Simulation summary

Compound & Case & Functional & Angle subtended at W by two H atoms [deg] \\
\hline
gaseous WH2F4⁻ & doublet, anion of: tetrafluorodihydridotungsten & ωB97X-D3(BJ) & 64 \\